Computed values

[optB88-vdW] cotunnite-type ThS2: formation energy = -2.19 eV/atom [experiment: formation enthalpy = -626 kJ/mol (298.15 K)]